## PtAuAl4 (P4/mmm)
r²SCAN results
number of 5d electrons per platinum atom in filled states: 9.0
band center ε_5d − EF of occupied Pt states: -4.48 eV
number of 5d electrons per gold atom in filled states: 9.5
band center ε_5d − EF of occupied Au states: -6.17 eV
number of 3p electrons per aluminum atom in filled states: 2.1
band center ε_3p − EF of occupied Al states: -3.78 eV

## orthorhombic intermetallic CaAuZnAl2 (Imm2)
r²SCAN results
number of 5d electrons per gold atom in filled states: 9.7
band center ε_5d − EF of occupied Au states: -5.30 eV
number of 3d electrons per zinc atom in filled states: 10
band center ε_3d − EF of occupied Zn states: -7.47 eV
number of 3p electrons per aluminum atom in filled states: 2.8
band center ε_3p − EF of occupied Al states: -2.88 eV

## orthorhombic cesium promethium cadmium selenide CsPmCdSe3 (Cmcm)
r2SCAN+rVV10 results
number of 5p electrons per cesium atom in filled states: 6.0
DOS-weighted average of E − E_VBM over occupied Cs 5p states: -7.82 eV
number of 5d electrons per promethium atom in filled states: 1.9
number of 4d electrons per cadmium atom in filled states: 10
DOS-weighted average of E − E_VBM over occupied Cd 4d states: -8.02 eV
number of 4p electrons per selenium atom in filled states: 4.9

## orthorhombic intermetallic Mg5CuAu6 (Immm)
r²SCAN results
number of 3d electrons per copper atom in filled states: 9.8
band center ε_3d − EF of occupied Cu states: -2.50 eV
number of 5d electrons per gold atom in filled states: 9.8
band center ε_5d − EF of occupied Au states: -5.05 eV